First-principles data

HfO<sub>2</sub> with the antipolar Pbca structure, epitaxially strained to the (001) plane of the polar phase at -3% biaxial strain, in its own lowest-energy orientation; r2SCAN+rVV10; average Bader charge of Hf 2.73 e; average Bader charge of O -1.36 e
Co-decorated (11-21)[1-100] symmetric tilt grain boundary in hcp Ru, solute in place of Ru, solute density per area 4.77 nm⁻²; LDA + Landauer transport (remark: the same calculation in r2SCAN missed its lab check on pure metals' clean boundaries; what a magnetic solute adds depends strongly on the functional; the functionals differ on the solute's moment; may not be converged; its magnetic state is unsure); AR_↑ 0.861 fΩ m²; specific resistance of the spin-down channel 0.861 fΩ m²
gaseous LaMe3; PBE0-D3(BJ); molecular dipole moment 4.67 D; HOMO energy level -6.10 eV; computed HOMO–LUMO gap 4.56 eV; zero point energy 256.8 kJ mol⁻¹; standard-state entropy at 298 K 407 J/(mol K); harmonic wavenumber of the strongest infrared band 425 cm-1
methylated a-SiO<sub>2</sub> (SiOCH model) with 2.8 Si-CH<sub>3</sub> and 1.4 OH per nm², reaction O-H* + Ru(tmm)(CO)3 → O-Ru(CO)3(tmm·H)* (Ru(tmm)(CO)3 = tricarbonyl(trimethylenemethane)ruthenium) at a full inhibitor layer of (dimethylamino)trimethylsilane (bound by SiMe3(NMe2) + H* → SiC3H9* + C2H7N; 0.7 per nm²), slab cell with a surface area of 1.45 nm²; r2SCAN+rVV10 (remark: one patch of a glass that a learned potential made; the slab may have a lower form); Bader charge of the reacting O atom at the transition state -1.44 e; Bader charge of the reacting H atom at the transition state 0.49 e; Bader charge of the reacting Ru atom at the transition state 1.00 e; Bader charge of the reacting C atom at the transition state -0.19 e